DFT results

Task: estimate the MS-PBEl result for La2YCuO6 in P2/m (remark: doubtful: the cell and its end members may not have kept one structure).
Answer: ΔE_mix vs. P2/m La3CuO6 and P2/m Y3CuO6 31.36 meV atom⁻¹